Formula; Symmetry; Case; Theory; Density of states within about 0.2 eV of the Fermi level [states/eV per atom]
CaMgBi(100) surface; I4/mmm; 9.0 Å thick film; r2SCAN; 0.321